Computed values

Formula  Space group  System  Method  Formation energy [eV]
Ca4Ga3Mg  P4/mmm, no. 123  V_Ga^{0} (site 3 of 3), 32-atom supercell, referenced to the pure elements  r2SCAN+SOC  1.00